First-principles data

Crystal & System & Functional & Remark & Dopant or impurity segregation energy, bulk Mo substitutional site as zero (negative if trapped) [eV] \\
\hline
W located at the Σ7 (321)[$\bar{1}$11] symmetrical tilt grain boundary in body-centred cubic Mo & replacing molybdenum 3.6 Å from the grain-boundary plane, one solute atom for every 0.93 nm² & r²SCAN & this method missed its lab check & 0.03 \\